Calculated properties

At the RPBE//rev-vdW-DF2 level, the elementary step Ru(PF3)5* → Ru(PF3)4* + PF3* on Ru(0001) at an N precoverage of 3.8 nm⁻² (slab area 1.59 × 10⁻¹⁴ cm² per cell) (remark: this method puts whole depositions too far uphill; an adsorbed state may be short-lived) shows a reaction energy (each species adsorbed separately) of -0.27 eV.
At the r²SCAN+rVV10//rev-vdW-DF2 level, the reaction Ir(EtCp)(chd)(g) + 69/2 H2O2(g) → Ir(s) + 13 CO2(g) + 43 H2O(g) (chd: 1,3-cyclohexadiene) (remark: this method missed its lab check, putting depositions too far uphill) shows an electronic reaction energy of -110.92 eV, a reaction free energy with each gas at 1 bar (200 °C) of -124.98 eV, a reaction free energy with each gas at 1 bar (300 °C) of -127.76 eV and a reaction free energy with each gas at 1 bar (400 °C) of -130.46 eV.
According to DFT (r2SCAN), interfacial Si at coincident Mo(110)/w-AlN(000-1) (N-terminated) (solute replacing the most open Mo atom, one per 0.84 nm², 6:5 surface-cell coincidence, 19.5° rotation, strain on AlN 1.4% and -0.6%) (remark: not checked against measurements; an idealized interface, with no sites tried inside the AlN) has a segregation energy from a substitutional site in bulk Mo (negative if bound) of 0.06 eV.
At the LAK on r²SCAN geometries level, an In atom (neighbours O at 2.19, 2.20, 2.22, 2.24 and 2.32 Å; nearest metal Zn at 3.05 Å; 1.97 Å from the defect) with the most spin in its sphere at an O vacancy (charge +1; the missing O was bonded to 2 In and 1 Ga; nearest metals In at 2.0 Å, Ga at 2.0 Å, In at 2.1 Å, Ga at 3.3 Å and Zn at 3.5 Å) in InGaZnO4 (amorphous, quench rate = 3 K/ps) (remark: not checked against measurements; a learned potential made the glass; it may ionize in a larger cell; the isotropic part lacks core polarization; this form is never the stable one in HSE06) shows an isotropic ¹¹⁵In hyperfine coupling of 3467 MHz, a principal ¹¹⁵In hyperfine value (smallest in size) of 3394 MHz, a principal ¹¹⁵In hyperfine value (middle in size) of 3398 MHz and a principal ¹¹⁵In hyperfine value (largest in size) of 3610 MHz.